DFT results

compound & space group & case & theory & result \\
\hline
In6SbAs5 & No. 156 & -3% uniaxial strain along [0001], other dimensions held & PBE+D3(BJ) & energy relative to the unstrained cell 8.113 meV/atom; uniaxial stress, positive in tension -2.962 GPa \\
HfPtS4 & No. 10 & -0.8% biaxial strain in the (001) plane & MACE-MPA-0+D3(BJ) (machine-learned potential) & energy relative to the unstrained cell 0.936 meV/atom; mean in-plane stress, positive in tension -0.950 GPa \\